crystal  space group  functional  remark  result
Tl2PaSn2S6  C2/m  r²SCAN+rVV10  -  unscreened intraband plasma energy 1.80 eV; smallest principal value of unscreened ħω_p 0.78 eV; ħω of the lowest plasmon 0.88 eV; transparency bandwidth above the plasmon resonance 0.37 eV; αs (opaque sample) 71 %; T_lum (film thickness 10 nm) 63 %
Si2Y3Zn4  C2/m  r2SCAN  -  average QTAIM charge of Y 1.65 e; average QTAIM charge of Zn -0.58 e; average QTAIM charge of Si -1.31 e
C12H11Br2HgN9O  P-1  r²SCAN+rVV10  -  formation energy -0.05 eV per atom
Ta2MnPd9  P4/mmm  r2SCAN  -  Mn-projected spin moment magnitude from a calculation with spin-orbit coupling 4.33 μB
Ba2InPt4Sb3  P-4m2  r2SCAN  -  formation energy -0.89 eV per atom
GaPt9V2  P4/mmm  r²SCAN with spin–orbit coupling  -  magnetic anisotropy constant K 2.27 MJ/m³; magneto-crystalline anisotropy energy E_MCA 1.3 meV per magnetic atom
YCu5Ga2  Immm  r2SCAN  -  real part of the dielectric function at 633 nm -14; ε2 at 633 nm 8.2
In2La9Y  P4/mmm  r2SCAN  -  compression modulus 32 GPa
Ba2PdAuBi2  P-6m2  r²SCAN+rVV10  metallic, and in good metals electrons carry most of the heat  ratio of bulk to shear moduli (K/G) 2.22; longitudinal sound velocity 3.02 km s⁻¹; shear wave velocity 1.60 km s⁻¹; Debye-averaged speed of sound 1.79 km s⁻¹; Debye temperature 168 K; minimum phonon thermal conductivity 0.34 W m-1 K-1
CuInZr  P-62m  r2SCAN  -  average QTAIM charge of Zr 1.44 e; average QTAIM charge of Cu -1.06 e; average QTAIM charge of In -0.38 e
Ta2Nb4Ga3C3  C2/c  r2SCAN  -  n(Ta 5d) per atom summed over filled states 3.9; centroid of the occupied Ta 5d PDOS (EF = 0) -3.54 eV; n(Nb 4d) per atom summed over filled states 4.1; centroid of the occupied Nb 4d PDOS (EF = 0) -3.35 eV; n(Ga 4s) per atom summed over filled states 1.1; centroid of the occupied Ga 4s PDOS (EF = 0) -6.64 eV
Nb3Ru3Pd2  Pmmm  r2SCAN  -  unscreened intraband plasma energy 5.17 eV; smallest principal value of unscreened ħω_p 4.52 eV; ħω of the lowest plasmon 9.73 eV; −ε1/ε2 at 633 nm 0.01; αs (opaque sample) 34 %; T_lum (film thickness 10 nm) 12 %
As2Fr2NpO8  I41/amd  r²SCAN+U  -  net magnetization 0.23 Bohr magnetons per atom
AsTa3Te3  P63/m  r2SCAN  -  mean Ta Bader volume 15.7 Å3; mean As Bader volume 21.6 Å3; mean Te Bader volume 31.6 Å3
SrLa(BO3)2  C2/c  r2SCAN  -  strontium electric field gradient (Vzz) -4.97 ×10²¹ V/m²; quadrupole asymmetry parameter for strontium 0.74; magnitude of e²qQ/h at the Sr site 36.7 MHz; highest Sr NQR frequency 5.83 MHz; lanthanum electric field gradient (Vzz) -9.83 ×10²¹ V/m²; quadrupole asymmetry parameter for lanthanum 0.49
ordered FeTe1.5S0.5  Pm  r2SCAN  -  bandgap calculated with spin–orbit coupling (SOC) 0.00 eV
CaCuSb  P63/mmc  r2SCAN  -  calculated E_gap 0.00 eV
IrSc2  Pnma  r2SCAN  -  bandgap calculated with spin–orbit coupling (SOC) 0.00 eV
CsKPbCl4  I4mm  r²SCAN shifted to the HSE06 gap with spin–orbit coupling  -  ordinary refractive index at 589 nm 1.94; refractive index along the c axis at 589 nm 1.82
AuLa2Si  P21/m  r2SCAN  -  electronic DOS at the Fermi energy 1.09 per eV per atom
H8O8PtSr2  P21/c  r2SCAN  -  ratio of bulk to shear moduli (K/G) 1.93; longitudinal sound velocity 4.65 km s⁻¹; shear wave velocity 2.57 km s⁻¹; Debye-averaged speed of sound 2.87 km s⁻¹; Debye temperature 403 K; minimum phonon thermal conductivity 1.2 W m-1 K-1
KNbS3  P21/m  HSE06  -  calculated E_gap 1.19 eV
GaMg6Sn  Amm2  r2SCAN  -  hyperbolic spectral bandwidth Δ(ħω) 0.00 eV; avg. Im ε_inter for λ from 800 to 2500 nm 76
VO(H2PO2)2·H2O  C2/c  r²SCAN+U+rVV10  -  E_VBM − E_VBM(opposite spin) 1.54 eV; fully spin-polarised energy range at the bottom of the conduction band 0.75 eV